| crystal | symmetry | case | theory | E_vac − E_VBM [eV] | experiment |
|---|---|---|---|---|---|
| tin(II) oxide | Pmn21 | free-standing 2D crystal, 2 monolayers | PBEsol+D3 | 5.01 | SnO (P4/nmm): ionisation energy = 4.65 eV (film, p-type, measured in air, photoelectron spectroscopy in air) |